r²SCAN+D3(BJ) predicts that Pd2Cd (space group P-1) has a density of states N(E) averaged over approximately E_F ± 0.4 eV of 0.433 states/eV per atom. HSE06 gives Re substituting for Sr in Sr2SnO4 (space group P42/ncm) (1 in 8) (remark: doubtful: the result may have an error that comes from the set-up or the analysis) a ⟨d_NN⟩ (dopant site, 7-fold coordination) of 2.528 Å. PBEsol predicts that the (100) face of Cs₂CaCl₂I₂ (space group I4/mmm) (slab thickness = 10.8 Å) has a surface formation energy of 0.19 J/m2. PET-OMat-S (machine-learned potential) predicts that ordered Cs₀.₅Rb₁.₅IrClBr₅ (space group Pmm2) has a modulus of rigidity (Hill average) of 4.50 GPa, a Hill Young's modulus E_H of 11.71 GPa, a largest normal-mode wavenumber at the simulation cell's Brillouin-zone center of 290.9 cm-1, an E_mix (ref. Cs₂IrClBr₅ and Rb₂IrClBr₅, both I4mm) of 0.956 meV/atom, a Hill-averaged Poisson ratio of 0.300 and a v_L (polycrystal) of 1.880 km s⁻¹. vdW-DF2 predicts that neutral antisite rhodium on the sodium sublattice in NaRhSe₂ (space group R3̄m) (cell size N_atoms = 28) has a net spin magnetic moment per cell of 1.998 μB and a maximum local spin moment of 1.142 μB. PET-MAD-S 1.6+D3(BJ) (machine-learned potential) gives the (112̄0) face of ordered LiBa₀.₅Ca₀.₅P (space group P3̄m1) (slab thickness = 4.4 Å) a surface formation energy of 0.90 J/m2. HISS gives a film, in (001) orientation, of MoIrAl (~11 Å thick ({10-10} of the parent hexagonal lattice)) a density of states N(E) averaged over approximately E_F ± 0.2 eV of 0.351 states/eV per atom. rVV10 predicts that a free-standing 2D crystal of Sn₄PtS₃Se₇ (space group Cm) (2-layer) (remark: doubtful) has an electron affinity of 5.51 eV. r2SCAN gives SnReS₄ (space group Pmma) a density of states N(E) averaged over approximately E_F ± 0.4 eV of 0.363 states/eV per atom. BEEF-vdW predicts that a film, in (010) orientation, of Mg₂Zn₃Al₂ (thickness: approx. 10 Å, indexing: ordered cell, substitution: Cd for outermost Mg) has a density of states N(E) averaged over approximately E_F ± 0.2 eV of 0.428 states/eV per atom. Experimentally, undoped MgSe (zincblende, F-43m) has a band gap of 4.0 eV. RS-DDH gives a cadmium-on-magnesium substitution in rock-salt MgSe (space group Fm3̄m) (substituted fraction x = 1/27) a computed widest gap in the density of states around E_F of 2.925 eV and a computed energy gap between occupied and unoccupied states of 2.925 eV. r2SCAN gives the neutral palladium vacancy (site 3 of 5) in NbFePd₁₄ (space group P4/mmm) (relative to the pure elements, supercell of 32 atoms) a defect formation energy of 1.64 eV.